Simulation summary

## Sr2Co(PO4)2 in P21/c, (100) surface, ending in half a plane of Sr2O2 over PO, from the bulk band edges
HSE06 hybrid DFT results
ionization energy: 5.77 eV

## Ba1 Ca1 Cr2 O8 in P-3m1, (10-12)-oriented surface, O-terminated, with CrO3 beneath, from the bulk band edges
r2SCAN meta-GGA results
ionization energy: 7.62 eV

## Gd3 La5 O12 in P1, (001)-oriented surface, La3GdO6-terminated, with LaO2 and La2O beneath, from the bulk band edges
r2SCAN meta-GGA results
ionization energy: 4.54 eV

## K6 Mn1 S4 in P63mc, (11-20)-oriented surface, K-terminated, with KS beneath, from the bulk band edges
r2SCAN+rVV10 results
ionization energy: 2.46 eV

## CdZnTe2 in P3m1, (11-20) surface, ending in CdZnTe2 over CdZnTe2, from the bulk band edges
HSE06 hybrid DFT results
ionization energy: 5.51 eV

## Ba12 Fe1 S20 Si3 in Pm, (010)-oriented surface, terminated by 2 Ba, with S beneath, from the bulk band edges
r2SCAN+rVV10 results
ionization energy: 3.47 eV

## lead titanate (PbTiO3) in P21/m, (011)-oriented surface, Pb-terminated, with O beneath, from the bulk band edges
HSE06 hybrid DFT results
ionization energy: 6.19 eV
lab value: PbTiO3 (P4mm): ionisation energy 6.9 eV (valence band maximum relative to vacuum)

## Bi1 O4 Y1 in C2/c, (110)-oriented surface, O-terminated, with Y beneath, from the bulk band edges
HSE06 hybrid DFT results
ionization energy: 6.56 eV

## Ge4 Lu6 O17 in P2/c, (001)-oriented surface, Lu-terminated, with O and O beneath, from the bulk band edges
r2SCAN meta-GGA results
ionization energy: 5.53 eV

## Rb3Ta(O2)4 in I-42m, (101) surface, ending in half a plane of Rb over O, from the bulk band edges
HSE06 hybrid DFT results
ionization energy: 5.04 eV

## O6 Si2 Ti1 in C2/c, (110)-oriented surface, O-terminated, with TiO beneath, from the bulk band edges
HSE06 hybrid DFT results
ionization energy: 8.70 eV

## K2In2B2P4O16(OH)2 in P-1, (120) surface, ending in O over O and O, from the bulk band edges
r2SCAN meta-GGA results
ionization energy: 8.36 eV